isoferroplatinum (Pt3Fe), neutral vacancy on the iron sublattice (V(Fe)), 32-atom cell, Fe-rich by PBEsol -> formation energy 1.05 eV
trigonal cadmium zinc oxide CdZnO2 in P3m1, trigonal, neutral zinc self-interstitial (Zn(i)), 36-atom cell, from the pure elements by revPBE (remark: doubtful: it includes the strain energy of another functional's geometry) -> formation energy 1.51 eV
trigonal palladium silicide in P31m, trigonal, neutral palladium on the silicon site (Pd(Si)) (site 1 of 2), 27-atom cell, Si-rich by r2SCAN (remark: doubtful: it includes the strain energy of another functional's geometry) -> formation energy 3.12 eV
orthorhombic tungsten molybdenum silicide WMoSi4 in Cmmm, orthorhombic, neutral vacancy on the silicon sublattice (V(Si)) (next to 3 Mo, 5 Si and 2 W), 36-atom cell, from the pure elements by MACE-MPA-0 (machine-learned potential) -> formation energy 2.06 eV
orthorhombic sodium aluminum silicide NaAlSi in Cmme, orthorhombic, neutral vacancy on the silicon sublattice (V(Si)), under -1% of biaxial strain in the (110) plane, 24-atom cell, from the pure elements by revTPSS (remark: doubtful: it includes the strain energy of another functional's geometry) -> formation energy 1.33 eV
Hf2Ti3CN4 in R-3m, neutral Ti vacancy (site 2 of 2), 40-atom cell, from the pure elements by PBEsol -> formation energy 4.03 eV
trigonal Cd5ZnSSe5 in P3m1, trigonal, neutral vacancy on the cadmium sublattice (V(Cd)) (site 3 of 5), 36-atom cell, from the pure elements by PBE -> formation energy 3.20 eV
CoNi3Si4 in Pm, neutral Ni vacancy (site 1 of 3), 32-atom cell, from the pure elements by PBE (remark: doubtful: it includes the strain energy of another functional's geometry) -> formation energy 1.90 eV